Simulation summary

GGA-PBE predicts that ordered TaAs0.5P0.5 in No. 44 (+3% uniaxial strain along [010]) has a computed energy gap of 0.00 eV.
GFN1-xTB (tight binding) gives ordered MoS1.75Se0.25 in No. 156 (at 1 GPa) (remark: doubtful: it relaxed to a cell whose proportions differ from the given one's by over 8%) a computed energy gap of 0.53 eV.